amorphous mixed oxide of indium, gallium and zinc in the atomic proportions 2:3:1, O atom (bonded to 2 In and 1 Ga at 2.00 to 2.09 Å), no defects, quench #8
functional: LAK on r2SCAN geometries
remark: such values missed their lab check; a learned potential made the glass
¹⁷O QCC (C_Q): 3.24 MHz

amorphous GaZnO_x (Ga/Zn = 2/1), O atom (bonded to 3 Ga; 2.79 Å from the defect) at interstitial H (charge -1; as H on metal; nearest metals Ga at 1.5 Å, Zn at 2.2 Å, Ga at 2.7 Å, Ga at 3.2 Å and Zn at 3.7 Å)
functional: HSE06 on r2SCAN geometries
remark: such values missed their lab check; a learned potential made the glass; usually not the lowest form at this charge
¹⁷O QCC (C_Q): 5.67 MHz

amorphous InGaO_x (In/Ga = 2/1), O atom (bonded to 3 In and 1 Ga; 3.96 Å from the defect) at an O vacancy holding two H (charge 0; as two H on metals; the missing O was bonded to 2 In and 1 Ga; nearest metals Ga at 1.9 Å, In at 2.0 Å, In at 2.1 Å, In at 3.4 Å and In at 3.8 Å)
functional: r²SCAN
remark: such values missed their lab check; a learned potential made the glass; the structure isn't a minimum in HSE06; includes a lasting rearrangement of the glass; the sign means little, as η is near 1
¹⁷O QCC (C_Q): -2.46 MHz
η (EFG): 0.93

amorphous In-Ga oxide (In:Ga = 1:2), O atom (bonded to 1 In and 2 Ga; 3.04 Å from the defect) at an O vacancy (charge 0; the missing O was bonded to 2 In and 2 Ga; nearest metals In at 1.8 Å, Ga at 2.1 Å, Ga at 2.1 Å, In at 2.6 Å and Ga at 3.3 Å)
functional: r²SCAN
remark: such values missed their lab check; a learned potential made the glass
¹⁷O QCC (C_Q): 5.32 MHz
η (EFG): 0.81